Calculated properties

crystal & system & functional & remark & E(+1/0) − E$_{V}$ in terms of the 4H-SiC valence band edge [eV] \\
\hline
B substituting for Si near the interface of nitrided SiO$_{2}$ with 4H-SiC(11-20) & site 1.9 Å into 4H-SiC from slab interface 1 & r²SCAN & one site in one model; one charge is only metastable; the same calculation in HSE06 missed its lab check & -0.29 \\